Computed values

crystal; symmetry; system; method; result
Ge3C2; No. 119; substitutional In on the Ge site (site 1 of 4), 8.33% In; HSE06; density of states N(E) averaged over approximately EF ± 0.4 eV 0.070 states/eV per atom
Hf2Ru6C; Fm-3m; neutral Ru vacancy, 36-atom cell; TM; density of states N(E) averaged over approximately EF ± 0.4 eV 0.938 states/eV per atom
Al9Y2Ca; No. 166; neutral Y antisite on the Al site (site 2 of 3), 48-atom cell; revTPSS; density of states N(E) averaged over approximately EF ± 0.4 eV 0.462 states/eV per atom
ordered In0.5Ga0.5P0.5Sb0.5; No. 156; -; LDA; density of states N(E) averaged over approximately EF ± 0.4 eV 0.172 states/eV per atom
Ba6PdN; R-3; -; HSE06; density of states N(E) averaged over approximately EF ± 0.4 eV 0.794 states/eV per atom
Au4Sr2Ge3Sb; No. 21; substitutional La on the Sr site, 1 in 6; LDA; density of states N(E) averaged over approximately EF ± 0.4 eV 0.381 states/eV per atom
Ta3MgB8; No. 191; -; r2SCAN+SOC; density of states N(E) averaged over approximately EF ± 0.4 eV 0.227 states/eV per atom
MnFe2ZnN; P4/mmm; -; HSE06; "density of states N(E) averaged over approximately EF ± 0.4 eV 0.254 states/eV per atom; degree of spin polarisation around EF -55.01 %; maximum site-projected spin moment 3.485 μ_B"
Sc4IrBi2; C2/c; Pt substituting for Ir, 1 in 4; LDA; density of states N(E) averaged over approximately EF ± 0.4 eV 0.708 states/eV per atom
FeB-type TiB; -; substitutional Ga on the B site, 6.25% Ga; HSE06; density of states N(E) averaged over approximately EF ± 0.4 eV 0.352 states/eV per atom
W4V3C2N5; No. 156; substitutional Si on the C site (site 1 of 2), 25% Si; mBEEF; density of states N(E) averaged over approximately EF ± 0.4 eV 0.365 states/eV per atom
PtNb2Se6; C2/m; neutral Se vacancy (site 3 of 3), 27-atom cell; PBEsol; density of states N(E) averaged over approximately EF ± 0.4 eV 0.320 states/eV per atom
Zr10In3Bi3; P-62m; neutral Zr-on-Bi antisite, 32-atom cell; PBEsol; density of states N(E) averaged over approximately EF ± 0.4 eV 0.773 states/eV per atom
AuZr4N3; No. 194; neutral Au-site vacancy, 48-atom cell; HSE06; density of states N(E) averaged over approximately EF ± 0.4 eV 0.327 states/eV per atom
NiAgCu2In8; C222; Li substituting for Cu (next to 8 In and 2 Ni), 1 in 6; PBEsol; density of states N(E) averaged over approximately EF ± 0.4 eV 0.394 states/eV per atom
InCa5; No. 123; -; OFR2; density of states N(E) averaged over approximately EF ± 0.4 eV 0.929 states/eV per atom
W2TaHfSi2; No. 42; -; vdW-DF2; density of states N(E) averaged over approximately EF ± 0.4 eV 0.672 states/eV per atom
In4SnMgSe8; No. 160; -; HSE12s; density of states N(E) averaged over approximately EF ± 0.4 eV 0.151 states/eV per atom
SnIn3AuSb; No. 25; substitutional Bi on the Sn site, 1 in 4; r2SCAN+D3(BJ); density of states N(E) averaged over approximately EF ± 0.4 eV 0.456 states/eV per atom
Z phase (CrNbN); -; -; SOGGA; density of states N(E) averaged over approximately EF ± 0.4 eV 0.394 states/eV per atom
Pd2Si; No. 225; substitutional Bi on the Si site, 1 in 8; PBEsol; density of states N(E) averaged over approximately EF ± 0.4 eV 0.512 states/eV per atom
Ta2W3Mo2; C2/m; -; r²SCAN; density of states N(E) averaged over approximately EF ± 0.4 eV 0.514 states/eV per atom
VMoS2Se2; No. 187; substitutional Sb on the Mo site, 1 in 4; r2SCAN+D3(BJ); "density of states N(E) averaged over approximately EF ± 0.4 eV 0.374 states/eV per atom; degree of spin polarisation around EF 3.71 %; maximum site-projected spin moment 1.211 μ_B"
ordered Sr0.25Ca0.75Ag; No. 25; substitutional Pb on the Ag site (next to 2 Ag, 6 Ca and 1 Sr), 1 in 16; r²SCAN; density of states N(E) averaged over approximately EF ± 0.4 eV 0.528 states/eV per atom